Calculated properties

* alpha-Ga2O3 (R-3c), vacancy on Ga's site, charge -3: GGA-PBEsol (remark: a lower structure may have been missed; this charge state may not be the stable one) distance from the vacant site to O (the 3 nearest O) 2.06 Å, distance from the vacant site to O (the 4th to 6th nearest O) 2.22 Å
* Pb single atom on defective free-standing 1H-MoS2 monolayer with a seven-atom vacancy (1 Mo + its 6 S neighbours), at its adsorption site: r²SCAN+rVV10 Bader charge of Pb -0.25 e, Hirshfeld moment of Pb 0.01 μB, net spin moment 2 μB, shortest Pb-Mo distance 3.02 Å
* disordered RuO2 layer on Ru(0001), with 3.8 OH per nm² (a model of ruthenium's native oxide), reaction MoCl5 → MoCl4* + Cl* at a full inhibitor layer of bis(dimethylamino)dimethylsilane (bound by SiMe2(NMe2)2 + H* → SiC4H12N* + C2H7N; 1.9 per nm²), 1.57 nm² cell, gas at 10 Pa: transition-state theory on r²SCAN+rVV10 (remark: not checked against measurements; from a constrained structure, not a true saddle; one patch of a glass that a learned potential made; other bonds change too; with estimated vibrations) log10 of the reverse rate constant in s⁻¹ (400 °C) 10.2
* tantalum (Im-3m), substitutional In dopant (InTa): RPBE (remark: the same calculation in PBEsol missed its lab check) relaxation volume 3.4 Å³, slope of the formation energy with tensile biaxial strain in the (110) plane -39 meV/%, slope of the formation energy with tensile strain under uniaxial stress along [100] -10 meV/%
* adsorbed BH2OH on Mo(111): RPBE//rev-vdW-DF2 (remark: the same calculation in rev-vdW-DF2 missed its lab check) adsorption energy (negative if bound) -1.16 eV, formation energy (against BH3(g), H2O(g) and H2(g)) -2.46 eV
* the gas-phase reaction ZrEt4 + H2S → ZrEt3(SH) + C2H6: PBE0-D3(BJ) (remark: not checked against measurements; the barrier from the reactants' complex may be much higher) activation enthalpy at 298 K (one step, from separated reactants) -6.8 kJ/mol, activation entropy at 298 K and 1 bar (one step, from separated reactants) -184 J/(mol K)
* gas-phase reaction Fe(CO)4(CNMe) → Fe(CO)3(CNMe) + CO, CNMe: methyl isocyanide: a collision-limit estimate on r²SCAN-D4//PBE0-D3(BJ) (remark: not checked against measurements; a ground state's spin is unsure) log10 of an upper bound on the high-pressure rate constant in s⁻¹ (200 °C) 0.0, log10 of an upper bound on the high-pressure rate constant in s⁻¹ (300 °C) 3.5, log10 of an upper bound on the high-pressure rate constant in s⁻¹ (400 °C) 6.0
* Si-Si bond cleavage in Si(OH)3-SiH3 (a cluster model of silicon) by HF in aqueous solution, no further explicit waters, etchant at 1 mol/L, direct path with no adduct: ωB97M-V/C-PCM//B3LYP-D4 (remark: this method missed its lab check) Gibbs energy barrier at 25 °C (largest rise from the reactants or any minimum reached first) 164.5 kJ/mol, log10 of the Eyring rate per bond in s⁻¹ (25 °C, 1 mol/L of etchant) -16.0
* cubic indium(III) oxide, Al on the In site (AlIn), S6 site of the In sublattice, no net charge, 1x10^20 defects per cm^3: HSE06 (partly with r²SCAN force constants) + T-matrix and Boltzmann transport (remark: the same calculation in r2SCAN missed its lab check) reduction of the lattice thermal conductivity at 300 K 5.1 %, added thermal resistivity at 300 K 4.2 m K/kW
* gas-phase abstraction Ir(acac)(cod) + OH → Ir(cyclo[CH2CH2CHCHCH2CHCHCH])(acac) + H2O, acac: acetylacetonate, cod: 1,5-cyclooctadiene: r²SCAN-D4//ωB97X-D3(BJ) (remark: the same calculation in ωB97M-V missed its lab check on activation energies) activation enthalpy at 298 K (from separated reactants, doublet path) -44.9 kJ/mol
* clean m-ZrO2(-111), Hf atom (bonded to 4 Cl, and to 2 O of the surface) of intact adsorbed HfCl4, adsorption density 0.75 nm⁻²: r²SCAN ΔSCF on r²SCAN+rVV10 geometries (remark: its lab check passed, but had no case like this; partly dissociated, with a bond stretched by over 18%; its calibration, in a metal, may not carry over; less sure for a transition metal in a compound) core-level Hf 4f7/2 binding energy (from the vacuum level of the adsorbate-free surface, calibrated to one measured line) 22.10 eV
* an extra C atom in amorphous Ru50Ta50, in one cell, at the highest saddle of the easiest endless path, with nearby atoms Ta 2.07, Ta 2.12, Ta 2.17, Ta 2.19, Ru 2.20 Å away, without zero-point energy: PBEsol on rescaled r²SCAN geometries (remark: not checked against measurements; for H in metallic glasses such barriers are mostly above the measured ones; a learned potential made the glass) activation energy of permeation (per atom, from diamond) 0.87 eV, activation energy of diffusion 1.72 eV
* gas-phase reaction e + HfF4(CO) → CO⁺ + HfF4 + 2e: PBE0-D3(BJ)//ωB97X-D3(BJ) (remark: not checked against measurements) thermochemical threshold energy at 0 K 14.27 eV
* layer of adsorbed CH2CHCH2 on silicon-terminated CoSi2 (111), in-plane cell area 1.12 nm²: rev-vdW-DF2 (remark: not checked against measurements; the surface itself rearranges; the thin slab's top layer has slid) mean formation energy per adsorbate (4.5 per nm², against CH4(g) and H2(g)) 2.67 eV, mean formation energy per adsorbate (5.4 per nm², against CH4(g) and H2(g)) 2.75 eV, mean formation energy per adsorbate (6.3 per nm², against CH4(g) and H2(g)) 2.81 eV, mean formation energy per adsorbate (8.1 per nm², against CH4(g) and H2(g)) 2.97 eV
* V_O in a-Ga-Zn-O (Ga:Zn = 1:2), N = 156 atoms, sample 6, E_F − E_CBM = 0, with respect to ½O2: HSE (remark: a learned potential made the glass; not checked against measurements; corrected for the glass's own relaxation) formation energy at the most stable site (charge 0) 2.79 eV
* V_O in a-In-Zn-O (In:Zn = 1:2), sample #1, 156 atoms: DD-PBE0 + transition-state theory with r²SCAN prefactors (remark: a learned potential made the glass; not checked against measurements) activation energy of the defect's diffusivity (charge +2, 100 to 400 °C) 1.38 eV, log10 of the diffusivity's Arrhenius prefactor in cm²/s (charge +2, 100 to 400 °C) -1.1
* bare C54 TiSi2(001) surface, reaction Ru(cymene)(chd) → Ru(cymene)* + chd* (with further changes of bonds; Ru(cymene)(chd) = (1,3-cyclohexadiene)(p-cymene)ruthenium), surface cell area 1.57 nm², p = 10 Pa: transition-state theory on r²SCAN+rVV10 (remark: this method missed its lab check on sticking probabilities; a higher saddle may lie on the way; crowded by its periodic images; other bonds change too; the adsorbed molecule has a nearly broken bond; the slab has a lower form; with estimated vibrations) log10 of the net rate per site in s⁻¹, ignoring competing reactions (150 °C) 4.1, log10 of the net rate per site in s⁻¹, ignoring competing reactions (250 °C) 4.1, log10 of the net rate per site in s⁻¹, ignoring competing reactions (350 °C) 4.1, log10 of the net rate per site in s⁻¹, ignoring competing reactions (450 °C) 4.0
* IGZO (P2/m), N–vacancy defect pair (NO–VIn), Ga and Zn ordered in rows, charge 0, spin 1, on the In site with 6 O at a mean 2.19 Å and the O site with 1 Ga and 3 In at a mean 2.15 Å, about C1 symmetry, nucleus: In with 5 O at 2.10 to 2.24 Å and 1 N at 2.36 Å, 2.36 Å from the atom with the most spin: HSE (remark: the isotropic part lacks core polarization) isotropic ¹¹⁵In hyperfine coupling a 151 MHz, axial ¹¹⁵In hyperfine coupling b (A∥ = a + 2b) 13.5 MHz
* the second intermediate in the aqueous cleavage of the Si-Si bond of Si(SiH3)2F-SiH3 (a cluster model of silicon) by F⁻, 3 further explicit waters, etchant at 1 mol/L, associative path; at this point: with the bond broken and a new group on the center: ωB97M-V/SMD//B3LYP-D4 Si-Si Wiberg bond order (bond to the leaving group) 0.14, intrinsic atomic orbital charge on the central Si 1.10 e, intrinsic atomic orbital charge on the leaving Si -0.25 e
* Al3O3N in non-crystalline form, reaction Al-N + H2O → Al-OH + H-N of one molecule with one Al-N bond, at one 1.82 Å bond picked as typical, with the attacked Al bonded to 2 O and 2 N, and the leaving N to 4 Al at angles of 106°, 115° and 127° to the bond, with the molecule beside it, before it reacts: r²SCAN+rVV10 (remark: a learned potential made the glass; other bonds change too) distance from the attacked Al to the leaving N 1.80 Å, distance from the attacked Al to the molecule's O 3.39 Å, distance from the molecule's O to the transferred H 1.02 Å, distance from the leaving N to the transferred H 3.28 Å
* CHCHC* → CHC* + CH* on the Al-terminated γ-TiAl (110) surface: harmonic transition-state theory on rev-vdW-DF2 (remark: this method missed its lab check on barriers) log10 of the forward rate constant in s⁻¹ (200 °C) 8.5, log10 of the forward rate constant in s⁻¹ (300 °C) 9.3, log10 of the forward rate constant in s⁻¹ (400 °C) 9.9, log10 of the backward rate constant in s⁻¹ (300 °C, per site at unit coverages) 4.6
* zinc-blende InP (F-43m), vacancy of P next to interstitial H, in its lowest form at each charge: HSE lowest principal value of the elastic dipole (positive if it expands the crystal) (charge +2, Fermi level at the valence band top) 4.9 eV, middle principal value of the elastic dipole (positive if it expands the crystal) (charge +2, Fermi level at the valence band top) 6.4 eV, highest principal value of the elastic dipole (positive if it expands the crystal) (charge +2, Fermi level at the valence band top) 6.4 eV
* polar orthorhombic (Pca21) Hf0.5Zr0.5O2 with Y on 6.25% of the cation sites and compensating vacancies on 1.56% of the O sites, (111) film at 0% biaxial strain, one quasi-random Hf15Zr15Y2O63 cell, uniform polarization reversal through the tetragonal structure: r²SCAN (remark: the same calculation in r2SCAN+rVV10 missed its lab check; real films switch at far lower fields) intrinsic coercive field from the path's steepest slope (forward) 10.9 MV/cm, intrinsic coercive field from the path's steepest slope (backward) 8.6 MV/cm
* 6-atom silver cluster on oxygen-covered Ru(0001) (1/4 monolayer, hcp hollows, 2×2), unreacted with the surface: RPBE (remark: the same calculation in r2SCAN+rVV10 missed its lab check; a larger cell may hold a lower, longer shape) energy of the heaped or upright form less the flat-lying form -0.15 eV